Simulation summary

## rhombohedral Cu9 Mg2 Sc1 (R-3m, #166)
r²SCAN results
R(450 nm): 61 %
R(550 nm): 67 %
R(633 nm): 70 %
R(650 nm): 71 %

## Nb12In3Ga (Pmmm)
r²SCAN results
R(450 nm): 56 %
R(550 nm): 57 %
R(633 nm): 61 %
R(650 nm): 61 %

## monoclinic Ba1 La1 N4 (C2, #5)
r²SCAN results
R(450 nm): 24 %
R(550 nm): 49 %
R(633 nm): 62 %
R(650 nm): 63 %

## LaRh4Cu (P-6m2)
r²SCAN results
R(450 nm): 60 %
R(550 nm): 64 %
R(633 nm): 66 %
R(650 nm): 67 %

## orthorhombic Fe1 Hf6 Pt2 (Amm2, #38)
r²SCAN results
R(450 nm): 53 %
R(550 nm): 52 %
R(633 nm): 54 %
R(650 nm): 54 %

## tetragonal Cr4 Nb1 V3 (P4/mmm, #123)
r²SCAN results
R(450 nm): 59 %
R(550 nm): 55 %
R(633 nm): 51 %
R(650 nm): 51 %

## orthorhombic Al3 Ge2 Rh1 Sc1 Y2 (Amm2, #38)
r²SCAN results
R(450 nm): 51 %
R(550 nm): 48 %
R(633 nm): 49 %
R(650 nm): 48 %

## hexagonal Ni3 Si2 Zr1 (P6/mmm, #191)
r²SCAN results
R(450 nm): 44 %
R(550 nm): 44 %
R(633 nm): 46 %
R(650 nm): 48 %

## orthorhombic Au1 Ga1 Mg1 Pd1 (Pmmm, #47)
r²SCAN results
R(450 nm): 59 %
R(550 nm): 66 %
R(633 nm): 71 %
R(650 nm): 72 %

## tetragonal La2 Ni4 Sn3 Zn1 (P-4m2, #115)
r²SCAN results
R(450 nm): 43 %
R(550 nm): 45 %
R(633 nm): 52 %
R(650 nm): 53 %

## cubic Pt1 Si1 Sr1 (P2₁3, #198)
r²SCAN results
R(450 nm): 52 %
R(550 nm): 49 %
R(633 nm): 49 %
R(650 nm): 48 %

## orthorhombic Hf2 N1 Zn1 (Cmcm, #63)
r²SCAN results
R(450 nm): 50 %
R(550 nm): 54 %
R(633 nm): 53 %
R(650 nm): 53 %